Computed values

RPBE//r²SCAN+rVV10 predicts that the etch step (*O)2SiF2 + H(g) → (*O)SiHF2 + *O• (H• breaking the Si-O back bond, from the Si side; once the site has reacted with 1 HF) on SiO2(101) (α-cristobalite) with 4.9 F nm⁻² (cell area 1.63 nm²) (remark: r2SCAN+rVV10 missed its lab check on barriers; semilocal DFT tends to lower or remove radicals' barriers) has a reaction barrier with respect to the adsorbed reactant of 1.93 eV, a transition-state energy vs. reactants at infinite separation of 1.99 eV, a reverse barrier height referenced to an intermediate of 0.59 eV and a highest overall barrier between any state and a later state on the energy profile of 1.99 eV.